When HoCuGe in P63/mmc is calculated with r²SCAN, the absolute value of eQV_zz/h at the germanium nucleus is 2.85 MHz and the Ge NQR frequency ν_NQR (highest line) is 0.476 MHz.
When LiAgNpCl6 in P-31c is calculated with r2SCAN+U, the E_above_hull is 0.0 meV per atom and the ρ_calc is 4.14 g/cm³.
We ran r²SCAN on Ag2Pd3O8 in C2/m and found that its N_4d(E_F) of Ag in states/(eV·Ag atom) is 0.56, its N_4d(E_F) of Pd in states/(eV·Pd atom) is 0.27 and its N_2p(E_F) of O in states/(eV·O atom) is 0.35.
We ran r²SCAN on ZrCuAu in I4mm and found that its enthalpy of formation is -0.39 eV/atom.
We ran r²SCAN on Sc4PtCu2Ag in R-3m and found that its hyperbolic window width is 0.00 eV and its average interband ε₂ between 800 and 2500 nm is 27.
When Ca2Bi in I4/mmm is calculated with r2SCAN+rVV10, the electron effective mass m* is 0.78 m0.
When BiSbTeO6 in P-31c is calculated with r²SCAN, the 11 component of the elastic stiffness tensor in Voigt notation is 209 GPa, the 12 component of the elastic stiffness tensor in Voigt notation is 162 GPa, the 13 component of the elastic stiffness tensor in Voigt notation is 94.4 GPa, the 33 component of the elastic stiffness tensor in Voigt notation is 132 GPa, the 44 component of the elastic stiffness tensor in Voigt notation is 57.6 GPa and the 15 component of the elastic stiffness tensor in Voigt notation is -2.3 GPa.
When Ti12Ga3Sn in Pmmm is calculated with r²SCAN, the closest Ti–Ti contact distance is 2.48 Å, the Ti–Ga nearest-neighbor distance is 2.80 Å and the Ti–Sn nearest-neighbor distance is 2.88 Å.